* Y2TaO5 (C2/m): r²SCAN formation energy -3.54 eV per atom
* Ca$_{3}$CoO$_{6}$Zn (R$\bar{3}$c, No. 167): r2SCAN+U formation energy -2.42 eV per atom
* Al$_{2}$GaMoTe$_{6}$ (P1, No. 1): r2SCAN+rVV10 formation energy -0.40 eV per atom
* MnMo$_{2}$W$_{2}$ (P4/nmm, No. 129): r²SCAN formation energy 0.01 eV per atom
* Y2GeO (I-42d): r²SCAN formation energy -1.91 eV per atom
* In5Si2 (P4/mmm): r²SCAN formation energy 0.20 eV per atom
* Bi$_{2}$CaS$_{6}$Zr (P2/c, No. 13): r²SCAN formation energy -1.18 eV per atom
* Ge$_{5}$Pt$_{4}$ (P2$_{1}$/m, No. 11): r²SCAN formation energy -0.34 eV per atom
* CrO$_{5}$PtY (P2$_{1}$/c, No. 14): r2SCAN+U formation energy -2.28 eV per atom
* CdCs$_{2}$I$_{6}$Sr (R3, No. 146): r2SCAN+rVV10 formation energy -1.46 eV per atom
* BaOZn (Cmcm, No. 63): r²SCAN formation energy -1.76 eV per atom
* La2NiInO6 (P21/m): r2SCAN+U formation energy -2.62 eV per atom
* CTi$_{4}$ (C2/m, No. 12): r²SCAN formation energy -0.37 eV per atom
* FeLaMoO$_{6}$Sr (P2$_{1}$/m, No. 11): r2SCAN+U formation energy -2.72 eV per atom
* N$_{2}$O$_{6}$Ti (P$\bar{3}$1c, No. 163): r2SCAN+U+rVV10 formation energy -0.99 eV per atom
* CaNi2H2 (I4/mmm): r²SCAN formation energy -0.24 eV per atom